Computed values

perovskite CrMn₂SbO₆ by Boltzmann equation in the hybrid HSE06 → coherence (tunnelling) conductivity normalised to total κL at 300 K (HSE06 + BTE) 12.74 %, HSE06 mean relative line width of the phonon modes at 300 K from the Peierls-Boltzmann equation 2.60 %
Ni₃Ca₂Si₅ [Ibam], (121) face, spin polarization neglected by r2SCAN → work function φ 3.00 eV
LaC [P-1] by r²SCAN, from the optical spectrum → Drude plasma frequency 2.94 eV
Sr₃P₄ [Fdd2] by r²SCAN+rVV10 → modulus of rigidity 30 GPa, elastic modulus (E) 75 GPa
L12 Ni₃Si by r2SCAN → phonon-limited resistivity at 300 K along the most conductive direction (r2SCAN, with any spin-orbit correction) 36.35 μΩ·cm
α-V₂Cu₃O₈ by r²SCAN+U (remark: without scattering by spins) → κL along a at 300 K (BTE, r2SCAN+U) 3.25 W/(m·K), r2SCAN+U phonon thermal conductivity in the b direction at 300 K from the Boltzmann transport equation 2.22 W/(m·K), lattice thermal conductivity along the c axis at 300 K (BTE, r2SCAN+U) 3.33 W/(m·K), r2SCAN+U Boltzmann-transport lattice thermal conductivity κl along the highest-κ direction at 300 K 4.18 W/(m·K), average lattice thermal conductivity of the isotopically pure crystal at 300 K (BTE, r2SCAN+U) 2.91 W/(m·K)
Zr5GaSn3 [P63/mcm], (10-10) surface by r2SCAN → work function φ 4.34 eV
InHf [P4/mmm], (110) face by r2SCAN → work function φ 3.97 eV
SnFeMn [P-3m1] by r2SCAN → mass per unit volume 8.15 g cm⁻³, formation energy with respect to competing phases 142 meV/atom, cohesive energy Ec 3.61 eV per atom, DOS at the Fermi level 0.49 per eV per atom
WBiSbO₆ [C2] by the Bethe-Salpeter equation (on r²SCAN's bands) → S1 exciton binding energy (BSE) 0.440 eV, splitting between the lowest singlet and the first non-dark singlet 133 meV
Al₇Cu₁₆Tm₆ [Fm-3m], (111) face by r2SCAN → E_surf 1.64 J/m^2
Ti3SiN [Cmcm] by r2SCAN → net spin moment 0.00 μB per atom
TaNaN₂ [Fd-3m] by r²SCAN+rVV10 → net spin moment 0.00 μB per atom
HfTe [P4/nmm] by r²SCAN+rVV10 → net spin moment 0.00 μB per atom
stannite HgCu₂SiTe₄ [I-42m] by r2SCAN → mass per unit volume 6.42 g cm⁻³, formation energy with respect to competing phases 0 meV/atom, cohesive energy Ec 2.90 eV per atom; vs observed: density 6.5416 g/cm³ (tetragonal, calculated from X-ray cell)
AlGa₃P₄ [P-43m] by HSE06 → net spin moment 0.00 μB per atom
Hf₃YN₄ [R-3m], (0001) face by PBEsol → work function φ 3.47 eV
RhNb₅ [Cmmm], start: r²SCAN by G0W0 from r²SCAN → excited-electron lifetime at 2 eV from one-shot GW 7.2 fs, electron λ_inel (2 eV, G₀W₀) 3.1 nm, τh at 2 eV (G₀W₀) 4.4 fs, inelastic mean free path (IMFP) of 2 eV holes from G₀W₀ 1.2 nm, electron λ_inel (5 eV, G₀W₀) 0.7 nm
Co₂₅Ti₄ [I-43m] by r2SCAN → V/N 11.4 A^3/atom
NiBi₂O₆ [P4₂/mnm] by r²SCANh (remark: the magnetic order is undecided) → net spin moment 0.00 μB per atom
IrFe₃Zr₂ [R-3m] by r2SCAN → formation enthalpy -0.43 eV per atom
zinc-blende InP [F-43m] by AMSET without the carriers' screening of phonons (r²SCAN's bands fitted to HSE06's, with spin-orbit coupling) → hole mobility at 600 K (AMSET) 51 cm2/V·s, maximum p-type power factor at 600 K from AMSET 40.8 μW/(cm K²), S (AMSET, p = 10¹⁹ cm⁻³, T = 600 K) 421 uV/K, p-type zT_max at 600 K for an assumed κ_lat 1.04, hole drift mobility along the second-best axis at T = 600 K from AMSET 51 cm2/V·s, intrinsic hole–polar-phonon scattering rate at 600 K 58.1 per ps
Tc₂N [P6₃/mmc] by r2SCAN → V/N 11.1 A^3/atom
InSb4Te7 [P-3m1] by r²SCAN+rVV10, harmonic → 1D u_rms(Te) at 298 K (r2SCAN+rVV10) 0.109 Å
Sc₄C₃ [I-43d] by strained cells' levels (r²SCAN, without spin-orbit coupling) → conduction-band deformation potential 3.7 eV
NiLiAsO₄ [Imma], (121) face by r²SCAN+U → E_surf 1.19 J/m^2
CaSiTeO₆ [P312], (0001) face by r2SCAN → valence band maximum below the vacuum level 4.79 eV
PdPt₂Si [C2/m] by r2SCAN → mass per unit volume 14.80 g cm⁻³, formation energy with respect to competing phases 76 meV/atom, cohesive energy Ec 5.56 eV per atom, DOS at the Fermi level 0.16 per eV per atom
FeC3O3S [P-1] by HSE06+D3 → highest Γ-point phonon frequency without LO–TO splitting (HSE06) 2185 1/cm, HSE06-calculated ratio of the strongest infrared line's strength to the summed strength of all lines 38 %, HSE06 integrated intensity of the strongest infrared band 2451 km/mol per formula unit, volume-normalized sum of all IR mode intensities calculated with HSE06 48.02 km/mol per Å³, position of the strongest IR peak (HSE06) 2105 1/cm
Zr₂Hf [P6/mmm], (11-21) face by r2SCAN → E_surf 2.03 J/m^2
Sn₃Zr₁₀Sb₃ [P-62m] by r2SCAN → B0 108 GPa
Au₃Pd₂Y₃ [P4/mmm], spin-orbit: if heavy by the Boltzmann equation for a metal (r²SCAN, scaled by Ziman's formula, with PBEsol's spin-orbit correction) → phonon-limited resistivity at 77 K from the Ziman formula (r2SCAN, including any spin-orbit correction) 4.07 μΩ·cm